Calculated properties

[harmonic transition-state theory on RPBE//rev-vdW-DF2] dissociation of adsorbed MoOCl4 into adsorbed MoCl4 and O on Si-precovered Mo(110) (10.7 Si atoms per nm²), slab area 1.12 × 10⁻¹⁴ cm² per cell (remark: may be too fast, as any rise to the separated fragments isn't counted): common logarithm of the reaction probability per molecule striking the surface from the gas at 300 °C = 0.0
[harmonic transition-state theory on RPBE//rev-vdW-DF2] the reaction CH3OH* → CH3O* + H* on Rh(111) precovered with 3.0 CH2CHCH2 per nm², 1.01 nm² cell (remark: any barrier to entering the layer is left out): log10 of the reactive sticking probability at 300 °C, assuming no blocking by the layer = -12.9
[harmonic transition-state theory on RPBE//rev-vdW-DF2] the reaction SiI(CH3)3* → SiI(CH3)2* + CH3* on Cu(111) (remark: only an estimate, as no saddle converged): common logarithm of the reaction probability per molecule striking the surface from the gas at 300 °C = -20.3
[harmonic transition-state theory on RPBE//rev-vdW-DF2] reaction Ru(dmpd)2* → Ru(CH3C(CH)CHC(CH2)CH3)(dmpd)* + H* on Ru(0001) precovered with 10.1 H per nm², 1.59 nm² cell, dmpd: 2,4-dimethylpentadienyl (remark: the barrier may be too high, as the path starts above the reactants' lowest state; the search may have missed a lower arrangement of the layer; any barrier to entering the layer is left out; only an estimate, as no saddle converged; may be too fast, as any rise to the separated fragments isn't counted): log10 of the reactive sticking probability at 300 °C, assuming no blocking by the layer = -26.2
[harmonic transition-state theory on optB88-vdW//rev-vdW-DF2] reaction iPr-dad* → CH3CH(CH3)NCHCHNC(CH3)CH3* + H* on Ni/Si-terminated NiSi(111), iPr-dad: 1,4-diisopropyl-1,4-diazabutadiene (remark: the same calculation in rev-vdW-DF2 missed its lab check on barriers): common logarithm of the reaction probability per molecule striking the surface from the gas at 300 °C = 0.0
[harmonic transition-state theory on RPBE//rev-vdW-DF2] the reaction C2H4* → CH2CH* + H* on Ir(111) precovered with 3.9 C per nm², 1.03 nm² cell (remark: the search may have missed a lower arrangement of the layer; any barrier to entering the layer is left out): log10 of the reactive sticking probability at 300 °C, assuming no blocking by the layer = -6.2
[harmonic transition-state theory on RPBE//rev-vdW-DF2] Si2H6* → SiH3SiH2* + H* on Si-terminated C54-TiSi2(111) with preadsorbed CH3CH(CH3)O at 4.4 nm⁻², slab area 1.36 × 10⁻¹⁴ cm² per cell (remark: the layer has a lower arrangement that the search missed; the surface itself rearranges; counts from the reactant's rearranged layer; the top may be too high, as its layer is in a higher form than the reactant's; the search may have missed a lower arrangement of the layer; the barrier may be far too high, as the top wasn't joined to the reactant; no saddle, as the path falls straight to the products; further bonds break past the saddle): log10 of the reactive sticking probability at 300 °C, assuming no blocking by the layer = -22.8
[harmonic transition-state theory on RPBE//rev-vdW-DF2] reaction CoCp2* → Co(cyclo[CCHCHCHCH])(Cp)* + H* on Co/Si-terminated CoSi(100) precovered with 20.5 Co per nm², slab area 1.56 × 10⁻¹⁴ cm² per cell (remark: may include the slab's own magnetism; may be too fast, as any rise to the separated fragments isn't counted): common logarithm of the reaction probability per molecule striking the surface from the gas at 300 °C = -10.9
[harmonic transition-state theory on RPBE//rev-vdW-DF2] the reaction Al(CH3)2Cl* → Al(CH3)2* + Cl* on Al-terminated θ-CuAl2(001) precovered with 2.2 acac per nm², 1.83 nm² cell, acac: acetylacetonate (remark: the layer has a lower arrangement that the search missed; the saddle has no imaginary mode on a rigid slab; the surface itself rearranges; any barrier to entering the layer is left out; may be too fast, as any rise to the separated fragments isn't counted): log10 of the reactive sticking probability at 300 °C, assuming no blocking by the layer = -16.6
[harmonic transition-state theory on r2SCAN+rVV10//rev-vdW-DF2] surface dissociation step AlH2F* + * → AlHF* + H* on Al/Ir-terminated IrAl(110) (remark: the same calculation in rev-vdW-DF2 missed its lab check on barriers): common logarithm of the reaction probability per molecule striking the surface from the gas at 300 °C = 0.0
[harmonic transition-state theory on rev-vdW-DF2] reaction SiH2Cl2* → SiH2Cl* + Cl* on Si-terminated CoSi2(111) precovered with 6.3 CH2CHCH2 per nm², slab area 1.12 × 10⁻¹⁴ cm² per cell (remark: this method missed its lab check on clean surfaces' barriers; the layer rearranges into a higher form than its reference, and a lower one may exist; the search may have missed a lower arrangement of the layer; only an estimate, as no saddle converged): log10 of the reactive sticking probability at 300 °C, assuming no blocking by the layer = -62.1
[harmonic transition-state theory on r2SCAN+rVV10//rev-vdW-DF2] dissociation of Al(C2H5)3* into Al(C2H5)2* and C2H5* on the Al/Sc-terminated Al3Sc(111) surface precovered with 10.3 Sc atoms per nm², slab area 1.16 × 10⁻¹⁴ cm² per cell (remark: the same calculation in rev-vdW-DF2 missed its lab check on clean surfaces' barriers; the saddle has no imaginary mode on a rigid slab; the surface itself rearranges; the program warned about an electronic state; may be too fast, as any rise to the separated fragments isn't counted): common logarithm of the reaction probability per molecule striking the surface from the gas at 300 °C = 0.0